When Ag2ZnAlSe4 (I-4) is calculated with r2SCAN+rVV10, the bulk modulus is 62 GPa. When Ba4In2O (I41/amd) is calculated with r²SCAN, the bulk modulus is 32 GPa. When Ba5NbN5 (Pbcm) is calculated with r²SCAN, the bulk modulus is 66 GPa. When Ta4Ga2N (Pbam) is calculated with r²SCAN, the bulk modulus is 212 GPa.